aluminum orthoarsenate (space group Cmmm)
functional: DFT-r2SCAN
strongest Raman line above 50 cm⁻¹: 855 cm⁻¹
scattering efficiency of the strongest Raman line above 50 cm⁻¹: 320.7 10⁻⁹ per cm and steradian
scattering efficiency of all the Raman lines above 50 cm⁻¹, longitudinal ones aside: 387.1 10⁻⁹ per cm and steradian
share of the strongest Raman line in the spectrum's area: 83 %
highest vibration at Γ, without the longitudinal shift: 855 cm⁻¹

V2WRe (space group Fm-3m)
functional: DFT-r2SCAN
strongest Raman line above 50 cm⁻¹: 309 cm⁻¹
highest vibration at Γ, without the longitudinal shift: 309 cm⁻¹